Q: What does HISS give for an O vacancy near the interface of amorphous Al2O3 on monolayer WSe2 (3.8 Å into the amorphous Al2O3 from interface 2, at a site bonded to 3 Al) (remark: one site in one model; a metastable level in HSE06; a nearby site is lower; a lower state of another sort isn't counted; the same calculation in HSE06 missed its lab check)?
A: The +1/0 transition energy above the valence-band top of single-layer WSe2 is 1.60 eV.

Task: estimate the PBEsol + Landauer transport result for the B-decorated Σ9 (114)[1-10] symmetric tilt grain boundary in fcc Rh (interstitial, 0.82 solute atoms per nm²) (remark: the same calculation in r2SCAN missed its lab check on pure metals' clean boundaries; may not be converged).
Answer: solute-induced increase in specific grain boundary resistance 0.020 fΩ m², areal resistance 0.439 fΩ m², mean electron reflectance 50.8 % and specific Landauer conductance (per unit area) 1.158 ×10¹⁵ S/m²

Q: What does HSE06 ΔSCF give for an added C atom (bonded to 3 O at 1.24 to 1.32 Å; 1.6 Å into the amorphous InGaZn4O7 from the interface) at C on O's site with added H (charge +7; 2.8 Å into the amorphous InGaZn4O7 from the interface) in a stack of non-crystalline Al2O3 layer over a non-crystalline InGaZn4O7 underlayer (remark: atoms' shifts narrowly missed their lab check; one small model of the interface; includes a wider rearrangement of the stack; an unsure alignment; atoms move off their sites)?
A: The C 1s core-level binding energy referenced to the a-InGaZn4O7 VBM (calibrated against one experimental line) is 288.96 eV.

Q: What does DLPNO-CCSD(T)/CBS//B3LYP-D4 plus ωB97M-V/SMD solvation give for the aqueous oxidation of the Si-H bond of Si(SiH3)(OH)2-H (a cluster model of silicon) by H2O2 with HF (3 further explicit waters, etchant at 1 mol/L, its parts already together, multistep oxidation) (remark: this method missed its lab check)?
A: The relative Gibbs energy of the pre-reactive complex (25 °C, separated reactants as zero) is 21.5 kJ/mol, the ΔG‡(TS1) relative to separated reactants (Si–O formation + 2 H transfers, 25 °C) is 78.3 kJ/mol, the relative Gibbs energy of the intermediate adduct (25 °C, separated reactants taken as zero) is 72.5 kJ/mol, the relative Gibbs free energy of transition state 2 vs. separated reactants, H–O bond forming, Si–H and O–O bonds breaking and 2 H transfers, at 25 °C is 109.2 kJ/mol and the free energy of the product complex with respect to the isolated reactants at 25 °C is -474.9 kJ/mol.

Q: What does LAK with a full core hole on r2SCAN geometries give for an O atom (neighbours Ga at 1.87 Å (which has 5 O), Ga at 1.92 Å (3 O), Zn at 1.93 Å (4 O); 3.07 Å from the defect) at an O vacancy (charge 0; the missing O was bonded to 3 Ga; nearest metals Ga at 1.6 Å, Ga at 1.7 Å, Ga at 2.4 Å, Ga at 2.8 Å and Zn at 3.1 Å) in a-GaZnO (Ga:Zn = 2:1) (1 eV broadening, energy scale calibrated to ZnO's measured peak) (remark: such values missed their lab check; a learned potential made the glass; includes a lasting rearrangement of the glass)?
A: The photon energy at which the O K-edge absorption cross section first reaches 0.25 Mb is 531.89 eV, the O K-edge XAS intensity-weighted average energy (IWAE, 528–548 eV) is 538.75 eV, the photon energy of the 1st of 3 absorption maxima at the oxygen K edge is 534.2 eV, the energy of the 2nd of 3 maxima in the oxygen K-edge X-ray absorption spectrum is 537.5 eV and the O K-edge XANES peak position (peak 3 of 3) is 540.7 eV.

Task: estimate the RPBE//rev-vdW-DF2 result for the reaction SiH3N(CH3)2* → N(CH3)2* + SiH3* on Si-terminated C54-TiSi2(111) precovered with 3.7 N(CH3)2 per nm² (1.36 nm² cell) (remark: an adsorbed state may be short-lived; it may split as it lands; the layer rearranges into a higher form than its reference, and a lower one may exist; the barrier may be far too high, as the top wasn't joined to the reactant; no saddle, as the path falls straight to the products; the reactant is unbound in this method, so this means little).
Answer: barrier along the proposed path, relative to the adsorbed reactant 1.89 eV

Q: What does optB86b-vdW give for a bilayer of HfSSe (S-Hf-Se from the bottom) in AbC BaC stacking (sites lettered from the bottom, anions in capitals) (remark: not checked against measurements; sensitive to the choice of valence shells)?
A: The ΔE vs. AbC AcB stacking is -3.94 meV per unit cell and the perpendicular distance between facing atomic planes of neighbouring layers is 3.077 Å.

Task: estimate the rev-vdW-DF2 result for atomic iridium on the Ir(111) surface precovered with boron at 23.3 atoms/nm² (1.03 nm² cell) (remark: this method missed its lab check on clean surfaces; the search may have missed a lower arrangement of the layer).
Answer: formation energy against Ir(s) 0.07 eV and shift in adsorption energy vs. the clean surface (positive if weaker) -1.76 eV

Task: estimate the PBEsol ΔSCF on r2SCAN geometries result for the Zn(Ga)–Zr(Ga) pair in β-gallium(III) oxide [C2/m, monoclinic] (charge 0, on the Ga site with 6 O at 1.94 to 2.07 Å, atom: Zn with 6 O at 1.99 to 2.29 Å, part of the defect) (remark: such values missed their lab check, which had only other elements).
Answer: Zn 2p BE shift referenced to the zinc-on-gallium defect with charge -1 0.57 eV

Q: What does DD-r2SCAN give for the Pb(Zn) defect in sphalerite (zinc sulphide) (net spin 0 μB at charge +2 and 1 μB at charge +1) (remark: from an extrapolated curve; such barriers missed their lab check, and real ones can be far lower)?
A: The classical thermal barrier for electron capture from the 1D configuration-coordinate model, starting charge state +2 is 2.36 eV.

Q: What does HISS give for the Cl(C)–Va(Si) pair in 4H-silicon carbide (on the hexagonal site of C and the quasi-cubic site of Si, net spin 2 μB at charge +1 and 1 μB at charge 0) (remark: the spin is unsure; this method missed its lab check)?
A: The (0/+) thermodynamic transition level above the valence band edge is 1.84 eV and the donor ionization energy (0/+) is 1.84 eV.

Task: estimate the r2SCAN result for B trapped at a vacancy of N in MoN [Pnma] (B next to 6 Mo) (remark: rough, from a coarse k-mesh).
Answer: defect relaxation volume 2.7 Å³

Task: estimate the rev-vdW-DF2 result for the band of the bend of OH bonded to two Zn (mixed with the bend of OH bonded to Ga and In; the lower in wavenumber of 2 such; one mode per cell) at the reacting site after the step O-H* + O-WF5* → (O)2WF4* + HF (earlier: WF6 binds at O-H and loses F as HF) on InGaZnO4 (amorphous, surface OH: 6.9 nm⁻²) (1.2 nm² cell) (remark: not checked against measurements; one small patch, and a learned potential made the glass; the product may have lower forms).
Answer: per-cell infrared absorption intensity for light polarized normal to the surface 0.0 km/mol

Q: What does LAK on r2SCAN geometries give for an O atom (bonded to 1 In and 2 Zn; 3.95 Å from the defect) at an O vacancy holding two H (charge 0; as one H on metal and a hydroxyl; the missing O was bonded to 2 In and 1 Ga; nearest metals Ga at 1.9 Å, In at 2.3 Å, In at 2.5 Å, Zn at 3.2 Å and Zn at 3.8 Å) in amorphous In-Ga-Zn oxide (In:Ga:Zn = 5:1:6) (remark: such values missed their lab check; a learned potential made the glass; it may ionize in a larger cell; the sign means little, as η is near 1)?
A: The NQCC C_Q for ¹⁷O is -3.72 MHz.

Task: estimate the HSE06 result for In on Hf's site near the interface of amorphous HfO2 on amorphous In3GaZn2O8 (1.2 Å into the amorphous HfO2 from interface 2, at a site bonded to 6 O) (remark: one site in one model; shallow levels aren't counted).
Answer: equilibrium trap charge state with EF at Ev of a-In3GaZn2O8 1 e and equilibrium charge state at EF = EC in a-In3GaZn2O8 -1 e

Q: What does LDA give for wurtzite BeO with Mg on 4.17% of the cation sites (stress-free, one quasi-random Be46Mg2O48 cell, uniform polarization reversal through the layered hexagonal structure)?
A: The spontaneous polarisation along c, taken as half the switched charge is 123.6 μC/cm².